bare C54-TiSi2(001), surface Ti atom (bonded to 7 Si, and to F and 2 C of the adsorbate; 0.2 Å above the adsorbate-free surface's top heavy atom) beside reacted hexafluorobutadiene (split into C4F3 (on Si and Ti) and 3 × F (on Ti)), coverage 0.64 per nm² | r2SCAN+rVV10 (remark: the thin slab distorts; the surface is metastable, as it has a lower form; other products may be lower) | shortest Ti-Si bond distance 2.67 Å | maximum bond distance r_max(Ti–Si) 2.91 Å | Ti(surface)-F(adsorbate) bond distance 1.83 Å | shortest Ti–C bond length to the adsorbate 2.40 Å | longest Ti–C(ads) bond length 2.52 Å